RPBE//rev-vdW-DF2 gives the decomposition of CH3C(CH2)NC(CH2)NCH(CH2)CH2* into CH2CH(CH2)NC(CH2)NC(CH2)CH2* and H* over Ni/Si-terminated NiSi(010) (lattice constants ordered b < a < c) (remark: not checked against measurements; may include a sideways shift of the top layer, which this method favours) a ΔE_rxn (species adsorbed separately) of 0.05 eV.

ωB97M-V//r2SCAN+rVV10 predicts that the etch step *HfCl2 + HCl(g) → *HfCl2-Cl + H (on 1 O), where Cl is shared with Hf (HCl splitting its H-Cl bond; once the site has reacted with 2 HCl) on clean m-HfO2(001) (1.06 nm² cell) (remark: not checked against measurements; the surface is metastable, as it has a lower form) has a reaction energy from the separated reactants to the product of -1.14 eV.

rev-vdW-DF2//r2SCAN+rVV10 predicts that the reaction SnCl4(g) → SnCl3* + Cl* (dissociative adsorption) at two top atoms that face each other across a trough (bare Si and bare Si) on H-terminated Si(110) except at the reaction site (1.25 nm² cell) (remark: not checked against measurements) has a reaction energy relative to the separated reactants of -3.15 eV.

RPBE//rev-vdW-DF2 predicts that the surface reaction SiBrCl3(a) → SiCl3(a) + Br(a) on the Si termination of HfSi(210) (unit cell axes b < c < a) (remark: not checked against measurements) has a ΔE_rxn (species adsorbed separately) of -1.84 eV.

r2SCAN+rVV10 gives the reaction Si-OH + H2S → Si-SH + H2O of one molecule with one Si-OH bond in Si36O75H6 model of amorphous SiO2 with a 1:6 OH-to-Si ratio (at one 1.62 Å bond picked as typical, with the attacked Si bonded to 4 O, and the leaving O to 1 H and 1 Si at an angle of 114° to the bond) (remark: this method missed its lab check on reaction energies; the glass is a bond-switching model) a reaction energy (relative to the gas-phase molecule and pristine glass, by-product in the gas phase, negative if exothermic) of 0.69 eV.

RPBE//r2SCAN+rVV10 predicts that the etch step *IrF5 + *F → IrF6(g) (the Ir is an adatom, and takes F from the terrace) on Ir(111) with 8.8 F per nm² on its terrace (1.02 nm² cell) (remark: not checked against measurements; the path was followed in a higher electronic state) has an energy change of the surface reaction up to the adsorbed products, without desorption of -0.16 eV.

r2SCAN on r2SCAN+rVV10 geometries gives the reaction Si-O + HF → Si-F + H-O of one molecule with one Si-O bond in amorphous Na2Si2O5 (at one 1.64 Å bond picked as typical, with the attacked Si bonded to 4 O, and the leaving O to 2 Si at an angle of 130° to the bond) (remark: the same calculation in r2SCAN+rVV10 missed its lab check on reaction energies; a learned potential made the glass; other bonds change too; the search is unsure in glasses with a metal) an overall reaction energy from the free gas molecule and guest-free glass to the product (negative if downhill) of 0.29 eV.

HSE06-D3(BJ)//r2SCAN+rVV10 predicts that the ligand transfer F* + TiCl4 → Cl* + TiFCl3, which hands Cl to a top Al atom (originally bonded to 6 F; already with 1 Cl in place of as many F) on (01-12) surface of α-AlF3 at its hexacoordinate site (1.92 nm² cell) (remark: not checked against measurements; the ligand ends on another atom) has an energy change of reaction, separated reactants to products after desorption of 0.10 eV.

r2SCAN on r2SCAN+rVV10 geometries predicts that the reaction Si-O + HBr → Si-Br + H-O of one molecule with one Si-O bond in MgSiO3 in the amorphous state (at one 1.64 Å bond picked for a low transition state, with the attacked Si bonded to 4 O, and the leaving O to 1 Si and 2 Mg at angles of 116° and 134° to the bond) (remark: the same calculation in r2SCAN+rVV10 missed its lab check on reaction energies; a learned potential made the glass; other bonds change too; the search is unsure in glasses with a metal) has an overall reaction energy from the free gas molecule and guest-free glass to the product (negative if downhill) of 1.23 eV.

rev-vdW-DF2//r2SCAN+rVV10 predicts that the reaction SnCl3* + H* → SnCl2* + HCl(g) (elimination from an adsorbed fragment; the group's Cl leaves with the other site's H) at the two atoms of one dimer (Ge-SnCl3 and Ge-H) on otherwise H-saturated Ge(001)(2×1) (2.56 nm² cell) (remark: not checked against measurements; the path's product lies well above the lowest; the surface rearranged as it relaxed) has a ΔE to the non-interacting products (reaction energy) of 1.66 eV, a pre-desorption reaction energy (to adsorbed products) of 1.47 eV and an energy required to desorb the gaseous product of 0.18 eV.

RPBE//r2SCAN+rVV10 predicts that the etch step (*NH)(*O)Si(OH)2 + H2O(g) + H2O(g) → (*NH)Si(OH)3 + *OH + H2O(g) (H2O breaking the Si-O back bond, with a second H2O as the proton's relay; once the site has reacted with 1 H2O) on NH2/OH/NH-terminated a-Si2N2O (1.7, 3.4 and 3.4 groups/nm², respectively) (at the Si that starts bonded to O at 1.62, O at 1.63, O at 1.66 and N at 1.71 Å, whose 1.66 Å bond breaks, 1.18 nm² cell) (remark: not checked against measurements; its edge-sharing tetrahedra may be unusually reactive; one patch of a glass that a learned potential made; one site of one small amorphous model; the surface is metastable, as it has a lower form) has a ΣE(isolated products) − ΣE(isolated reactants) of 0.55 eV and a reaction energy before product desorption (relative to isolated reactants) of 0.37 eV.

r2SCAN+rVV10 predicts that the reaction Ga(C2H5)3(g) + NH2* → NH(Ga(C2H5)2)* + C2H6(g) (exchange with a surface group; the two bonds swap partners) at a surface Al atom on H-terminated AlN(0001) apart from the reaction site (H on three top atoms in four, a neighbouring Al bears H, 1.00 nm² cell) (remark: not checked against measurements; the surface rearranged as it relaxed) has an energy change on going from the separated reactants to the separated products of -1.33 eV, an energy of the adsorbed products relative to the separated reactants, before desorption of -2.03 eV and an energy required to desorb the gaseous product of 0.69 eV.

HSE06-D3(BJ)//r2SCAN+rVV10 gives the reaction Br* + H* → HBr(g) (recombinative desorption) at the two atoms of one dimer (Ge-Br and Sn-H) on otherwise clean Ge(001)-2×1 (2.56 nm² cell) (remark: not checked against measurements) a ΔE to the non-interacting products (reaction energy) of 1.77 eV, a pre-desorption reaction energy (to adsorbed products) of 1.35 eV and an energy required to desorb the gaseous product of 0.41 eV.

optB88-vdW//rev-vdW-DF2 gives the elementary step SiF2N(CH3)2* → N(CH3)2* + SiF2* on Ti5Si3(0001) with mixed Si/Ti termination (remark: not checked against measurements; the program warned about an electronic state) a ΔE_rxn (species adsorbed separately) of 0.01 eV.

rev-vdW-DF2 gives CH3CH(CH2)CH3 transfer from Al(CH3CH(CH2)CH3)3Cl* to the Al/Ru-terminated RuAl(110) surface to give Al(CH3CH(CH2)CH3)2Cl* and CH3CH(CH2)CH3* (remark: this method puts whole depositions too far uphill) a ΔE_rxn (species adsorbed separately) of -1.44 eV.

optB88-vdW//rev-vdW-DF2 predicts that HCOOH(ads) → CHOH(ads) + O(ads) on Mo(321) at a CO precoverage of 9.0 nm⁻² (1.11 nm² cell) (remark: not checked against measurements; the surface itself rearranges; the layer rearranges into a higher form than its reference, and a lower one may exist; the layer has a lower arrangement that the search missed; the search may have missed a lower arrangement of the layer) has a ΔE_rxn (species adsorbed separately) of -0.68 eV.